Calculated properties

r2SCAN gives CuPd5 [Cmmm, no. 65] a net magnetic moment μ of 0.11 μB/atom. r²SCAN shifted to the HSE06 gap gives Be2AgTl3F8 [P-3m1, no. 164] a static refractive index n(0) of 1.74, an optical dielectric constant of 3.01, a refractive index at a wavelength of 589 nm of 1.76, a birefringence in the long-wavelength limit of 0.008, a 589 nm birefringence of 0.010 and an Abbe number of 36. r²SCAN+rVV10 predicts that Nb2Cs3S11 [P2_1/c, no. 14] has a dE_g/dP of -68.1 meV/GPa, a theoretical band-gap deformation potential dE_g/d ln V of 1.18 eV, a theoretical hydrostatic deformation potential of the lowest direct gap (dE/d ln V) of 1.19 eV and a bulk modulus −V(∂P/∂V) of 17.4 GPa. r²SCAN+rVV10 gives C6H6ClO2PSn [P-1, no. 2] an effective mass of electrons of 2.70 m0. r2SCAN gives InAuNi2 [P4/mmm, no. 123] a nearest-neighbour bond length d(Ni–Au) of 2.69 Å and a nearest-neighbour bond length d(Ni–In) of 2.69 Å. r2SCAN gives RhPt2MgO6 [Cmmm, no. 65] a resistivity × MFP, worst axis of 123 ×10⁻¹⁶ Ω m² and a current spin polarisation P of 14 %. r2SCAN gives Ca3Pd2As4 [C2/m] a theoretical Eg of 0.00 eV. r2SCAN gives Al3Ni4Nb [R-3m, no. 166] a bare intraband plasma frequency ħω_p of 3.57 eV, an unscreened plasma energy (minimum over polarisation directions) of 3.45 eV, a lowest plasmon energy of 17.26 eV, an opaque-surface solar absorptance α_sol of 45 %, a luminous transmittance T_lum for a 10 nm thin film of 25 % and a hyperbolic spectral bandwidth Δ(ħω) of 0.00 eV. r²SCAN+rVV10 gives δ-GeS2 an effective mass of electrons of 0.77 m0. r2SCAN gives AlGa6Y [P4/mmm, no. 123] a reflectance (λ = 450 nm) of 81 %, a reflectance (λ = 550 nm) of 82 %, a reflectance (λ = 633 nm) of 82 % and a reflectance (λ = 650 nm) of 82 %. r2SCAN gives Zn2Ag [Fd-3m, no. 227] a main component Vzz of the EFG tensor at Ag of 0.00 ×10²¹ V/m², a main component Vzz of the EFG tensor at Zn of -3.89 ×10²¹ V/m², an EFG asymmetry parameter η at the Zn site of 0.00, a Zn quadrupolar coupling constant CQ (absolute value) of 11.5 MHz and a maximum zinc nuclear quadrupole resonance (NQR) frequency of 3.44 MHz. r2SCAN gives PdZnF4 [I-4, no. 82] an E_f of -1.88 eV/atom.